First-principles data

Compound	Space group	System	Functional	Remark	Result
amorphous TiB₂ with one Ti atom replaced by B	-	mean over sites	PBEsol on r2SCAN geometries	not checked against measurements; a learned potential made the glass	formation energy of the substitutional atom, bulk B and Ti references 3.65 eV
PtSSe on PtSe₂ with the Se plane at the interface (Se-Pt-S upward), AbC BcA stacking	-	sites lettered from the bottom, anions in capitals, strained to a common lattice	HSE06-D3(BJ) on r2SCAN+rVV10 geometries	not checked against measurements	electrostatic potential jump from the vacuum below to the vacuum above -753.7 mV
wurtzite ZnO	P63mc	K on Zn's site, charge -1, no free-carrier scattering, 1e20 defects/cm³	PBEsol (partly with r2SCAN force constants) + T-matrix and Boltzmann transport	the same calculation in r2SCAN missed its lab check on dopants that give free carriers; the defect's scattering is probably a little low	mode-averaged phonon-defect scattering rate at 1.5 THz with only the interatomic force constants (IFCs) perturbed 43 ns⁻¹; mode-averaged phonon-defect scattering rate at 2 THz with only the interatomic force constants (IFCs) perturbed 110 ns⁻¹; mode-averaged phonon-defect scattering rate at 3 THz with only the interatomic force constants (IFCs) perturbed 52 ns⁻¹; mode-averaged phonon-defect scattering rate at 4 THz with only the interatomic force constants (IFCs) perturbed 42 ns⁻¹
the gas-phase ligand exchange SiHCl3 + In(CH3)3 → SiHCl2CH3 + In(CH3)2Cl	-	-	r2SCAN-D4//ωB97X-D3(BJ)	not checked against measurements	Δ‡H at 298 K (singlet PES, referenced to separated reactants) 68.3 kJ/mol